Compound & Space group & Case & Functional & Remark & Ionization energy [eV] \\
\hline
H$_{2}$O$_{6}$P$_{2}$Zr & - & nitrogen replacing oxygen (NO) in a sheet, 1 in 18 & HSE06 & doubtful & 7.0 \\
monoclinic MoN$_{3}$Y (110) surface & P2$_{1}$/m, no. 11 & 11.9 Å film & r²SCAN+rVV10 & - & 5.7 \\